At the r²SCAN level, the Eu-Ga-Sn compound EuGaSn (P6<sub>3</sub>/mmc, No. 194) (remark: the magnetic order is undecided) shows a largest atomic moment of 6.92 μB, a magnetisation of 0.00 T, a size of the spin polarisation at Fermi level of 0.00 % and a lead of parallel spins over the best other order of -1 meV per magnetic atom. At the r2SCAN+rVV10 level, the aluminum tin telluride Al<sub>2</sub>SnTe (I-42d, No. 122) shows a bulk modulus of 48 GPa. At the r2SCAN+rVV10 level, a (001) slab of Li-Ir-In compound Li<sub>3</sub>IrIn<sub>4</sub> (I4/mmm, No. 139) shows a surface energy of 0.98 J/m². According to r²SCAN, the magnesium zinc beryllium oxide MgZn<sub>2</sub>BeO<sub>4</sub> (I-42m, No. 121) has a mean linear thermal expansion at 300 K in the full quasi-harmonic approximation by r2SCAN of 5.1 10⁻⁶/K and a share of the positive part of the expansion at 300 K that modes with a negative Grüneisen parameter cancel, by r2SCAN of 10 %.